Simulation summary

| formula | case | functional | remark | shortest bond from adsorbate Zr to surface Ti [Å] | shortest bond from adsorbate C to surface Ti [Å] | shortest bond from adsorbate N to surface Ti [Å] | shortest bond from adsorbate H to surface Ti [Å] | largest change in Zr-N bond length on adsorption [Å] | largest change in C-H bond length on adsorption [Å] |
|---|---|---|---|---|---|---|---|---|---|
| Zr(NEtMe)4 adsorbed on bare Ti(0001) | undissociated, 0.64 molecules/nm² | r2SCAN+rVV10 | may include a change of the slab's magnetic state; the slab's magnetism is unchecked; the slab's magnetism is probably much exaggerated; at best metastable, as a reacted form is lower in r2SCAN+rVV10 | 2.74 | 2.32 | 2.27 | 1.98 | 0.254 | 0.050 |